At the r²SCAN level, HfNbMo [Imma] shows a ħω_p (intraband, unscreened) of 4.73 eV, a minimum unscreened ħω_p over polarizations of 4.50 eV, a ħω of the lowest plasmon of 12.81 eV, a solar absorptivity of the opaque material of 36 %, a VLT (10 nm film) of 11 % and a width of the hyperbolic region of 0.00 eV.

According to r²SCAN, cubic MgO₂ has a bulk modulus of 143 GPa.

At the r²SCAN level, SrCoAuP [P4/nmm] shows a (ρλ)_max (worst transport axis) of 57.1 ×10⁻¹⁶ Ω m².

At the r2SCAN+U shifted to the HSE06 gap level, Ra₃CoTa₂O₉ [P-3m1] shows a real part of the refractive index at 589 nm with the electric field perpendicular to c of 2.14 and an index of refraction along c at a wavelength of 589 nm of 2.12.

At the r²SCAN level, La₃Zn₂Si₄ [C2/m] shows a ħω_p of 3.05 eV, an RMS Fermi velocity of 4.86 ×10⁵ m/s, a ρλ of 26.9 ×10⁻¹⁶ Ω m², a smallest principal plasma frequency of 2.51 eV, a maximum plasma frequency of 3.36 eV and a resistivity scaling figure of merit ρλ for the best axis of 23.6 ×10⁻¹⁶ Ω m².

At the HSE06 level, Cs3TlCa2Br9 [P-3m1] shows a calculated band gap E_g of 0.67 eV.

According to r²SCAN, Ca₂ScMn₆Si₆ [I4/mmm] has a first-neighbor distance r(Si–Si) of 2.31 Å, a closest Mn–Si contact distance of 2.43 Å, a closest Sc–Si contact distance of 3.07 Å and a closest Ca–Si contact distance of 3.09 Å.

According to r²SCAN, CuAu₈Ga₂ [C2/m] has a DOS(E_F) (with SOC) of 0.27 per eV per atom.

At the r²SCAN level, Ba₂ZrTiO₆ [Fm-3m] shows a barium electric field gradient (V_zz) of 0.00 ×10²¹ V/m², a zirconium electric field gradient (V_zz) of 0.00 ×10²¹ V/m², a titanium electric field gradient (V_zz) of 0.00 ×10²¹ V/m², an oxygen electric field gradient (V_zz) of 0.99 ×10²¹ V/m², an oxygen electric field gradient (EFG) asymmetry parameter of 0.00 and a modulus of the oxygen nuclear quadrupole coupling e²Qq/h of 0.612 MHz.

At the r2SCAN+rVV10 level, Na6TlCl8 [Fm-3m] shows a sodium electric field gradient (V_zz) of 0.107 ×10²¹ V/m², a sodium electric field gradient (EFG) asymmetry parameter of 0.56, a modulus of the sodium nuclear quadrupole coupling e²Qq/h of 0.268 MHz, a highest pure quadrupole resonance frequency of sodium of 0.141 MHz, a thallium electric field gradient (V_zz) of 0.117 ×10²¹ V/m² and a thallium electric field gradient (EFG) asymmetry parameter of 0.00.

At the r²SCAN level, CaNb₂Al₄ [I4/mmm] shows a DOS at the Fermi level of 0.77 per eV per atom.

At the r2SCAN+U level, Sr₃Cr₂TiO₉ [C2] shows a ΔH_f of -2.91 eV per atom.

At the r²SCAN level, K₂LaCdF₈ [Pmmm] shows an energy above the ground-state hull of 63 meV per atom, a cohesive energy (E_coh) of 4.23 eV per atom and a density of 4.06 g/cm³.

At the r²SCAN level, HfOSe [P2₁3] shows an average QTAIM atomic volume of Hf of 11.5 Å^3, an average QTAIM atomic volume of O of 12.1 Å^3 and an average QTAIM atomic volume of Se of 25.4 Å^3.

According to r²SCAN, Tm₄Zr₃O₁₂ [P-1] has an electron effective mass along a direction 13° from [011] of 1.3 m_0, an electron effective mass along a direction 17° from [1−11] of 1.6 m_0 and an electron effective mass at 18° from the a axis of 6.0 m_0.

At the r2SCAN+U level, AgFe(SeO4)2 [C2/m] shows a shear elastic modulus of 24.4 GPa, an E-modulus of 62.1 GPa, a lateral contraction ratio ν of 0.27, a density of 4.53 g/cm³, a bulk modulus under hydrostatic loading of 31.8 GPa and a universal anisotropy index A^U of 2.6.